DFT results

Q: What does PBE give for Cd2ScKF8 (Cm, No. 8) (+1.5% [010] uniaxial strain)?
A: The unit cell dimension b is 4.186 angstrom, the unit cell dimension c is 6.560 angstrom, the calculated density is 3.271 g/cm3, the mean distance to the closest neighbouring atom is 2.105 angstrom, the shortest bond length from Sc to its first coordination sphere is 1.925 angstrom and the distance from Sc to its farthest first-shell neighbor is 2.106 angstrom.

Q: What does r2SCAN give for a sheet of In5GaSe6 (remark: doubtful)?
A: The electron affinity is 4.30 eV.

Task: estimate the SevenNet-0 (machine-learned potential) result for Sc2GeSiO7 (Cm, No. 8).
Answer: formation energy per atom -2.89 eV atom⁻¹

Task: estimate the PBEsol result for Sn2GeSiO8 (I-4).
Answer: computed band gap 1.14 eV

Task: estimate the SevenNet-l3i5 (machine-learned potential) result for Ti2ScYO7 (C2, No. 5).
Answer: polycrystalline shear modulus in the Voigt-Reuss-Hill approximation 40.50 GPa, modulus of elasticity (Hill average) 109.7 GPa, Poisson's ratio (Voigt–Reuss–Hill average) 0.354, longitudinal acoustic velocity (polycrystalline average) 7.037 km s⁻¹, transverse elastic wave velocity in the polycrystal 3.343 km s⁻¹ and θD^el 462.0 K

Q: What does optB88-vdW give for SnPBr (P3m1, No. 156)?
A: The electron band mass is 0.51 m0.

Task: estimate the LDA result for ordered In0.5Ga1.5O3 (R3, No. 146) (biaxial ε∥ = +1.5%, (0001) plane) (remark: doubtful).
Answer: reciprocal of the direction-averaged inverse hole effective mass 1.998 m0

Task: estimate the PBE+D3(BJ) result for ordered W0.5Mo0.5OS (P-6m2, No. 187) (pressure: 6 GPa) (remark: without LO-TO splitting).
Answer: top zone-centre optical mode 684 cm⁻¹

Q: What does optB88-vdW give for boron nitride (P6_3/mmc, No. 194) (+3.6% equibiaxial strain in (0001), other strain components zero)?
A: The electron band mass is 0.49 m0.

Q: What does PBEsol give for ordered Sr0.5Ca0.5RuO3 (I-42m, No. 121)?
A: The average DOS within approximately ±0.2 eV of the Fermi level is 0.582 states/eV per atom, the near-EF spin polarization is -26.00 % and the maximum local spin moment is 1.122 μB.

Q: What does MACE-MPA-0+D3(BJ) (machine-learned potential) give for ordered Mg2Ge0.5Sn0.5O4 (P2/m, No. 10)?
A: The mean atomic volume is 10.6 Å³ per atom.

Q: What does PBEsol give for VTaO5 (Pm, No. 6)?
A: The reciprocal of the direction-averaged inverse hole effective mass is 2.040 m0.

Task: estimate the PBE result for Al7CoTi4 (Imm2, No. 44) (biaxial ε∥ = -3%, (001) plane).
Answer: average DOS within approximately ±0.4 eV of the Fermi level 0.578 states/eV per atom, total energy per atom referenced to zero strain 21.54 meV per atom and mean biaxial stress (tension positive) -8.050 GPa

Task: estimate the HSE06@PBE result for Ca3S2Se (P-6m2, No. 187).
Answer: computed min. direct gap 3.697 eV

Task: estimate the PBEsol result for TiK4Se4 (P-43m, No. 215).
Answer: K0 18 GPa

Task: estimate the PBE0 result for TaKS3 (R3m, No. 160) (pressure: 6 GPa).
Answer: computed band gap 1.39 eV

Q: What does PBE+U give for FeBe3NaF9 (P-6c2, No. 188)?
A: The lattice parameter a is 6.503 angstrom and the unit cell dimension c is 9.654 angstrom.

Task: estimate the PBEsol result for ZnSnPbTe3 (P3m1, No. 156) (remark: doubtful).
Answer: average DOS within approximately ±0.2 eV of the Fermi level 0.131 states/eV per atom

Q: What does PET-OMat-S (machine-learned potential) give for AuSbTe2 (P3m1, No. 156) (remark: without LO-TO splitting)?
A: The top zone-centre optical mode is 131 cm⁻¹.

Task: estimate the rSCAN result for ordered Sn0.5Si0.5O2 (P2_1, No. 4).
Answer: formation energy per atom -2.24 eV atom⁻¹

Q: What does PBE+U give for Co2MgK3F9 (P4/mmm, No. 123)?
A: The lattice parameter a is 4.061 angstrom and the unit cell dimension c is 12.49 angstrom.

Q: What does HSE06+D3(BJ) give for B-niobia (-1.6% [010] uniaxial strain)?
A: The computed band gap is 4.01 eV.
Measurements on unstrained Nb2O5 (phase not stated) find a band gap of 3.4 eV (approximate).

Q: What does PET-MAD-S 1.6+D3(BJ) (machine-learned potential) give for AlGa2N3 (P3m1, No. 156) (-2.4% [11-20] uniaxial strain)?
A: The mean atomic volume is 10.8 Å³ per atom.

Q: What does SCAN give for PdSe (Fm-3m) (remark: doubtful: it includes the strain energy of another functional's geometry)?
A: The formation energy per atom is -0.23 eV atom⁻¹.